DFT results

trigonal tellurium disulfide (space group P-3m1) by r²SCAN+D3(BJ) -> bulk modulus B 32 GPa
trigonal CuAu5Ga2Bi2 (space group P3m1) by r2SCAN meta-GGA -> density of states within about 0.2 eV of the Fermi energy 0.341 states/eV per atom
rhombohedral COSe (space group R3m) by LDA+SOC -> mean atomic volume 19.8 Å^3/atom
trigonal Sr2ScFe3O9 (space group P-3m1) by TM (remark: doubtful: it includes the strain energy of another functional's geometry) -> ΔH_f -2.12 eV atom⁻¹